Crystal & Symmetry & Method & Result \\
\hline
KSrZr$_2$O$_6$ & #123 & SevenNet-0 (machine-learned potential) & lowest zone-centre optic mode frequency (negative when imaginary) -81.40 cm^-1 \\
Au$_2$Bi$_2$O$_2$SSe & #99 & r2SCAN+rVV10 & hole conductivity effective mass (directional harmonic mean) 0.345 m₀ \\
Rb$_3$TaTe$_2$Po$_2$ & #42 & WC & mean atomic volume 42 Å3/atom \\
NaTlSe$_2$S & #8 & r²SCAN & CBM effective mass 0.34 m₀ \\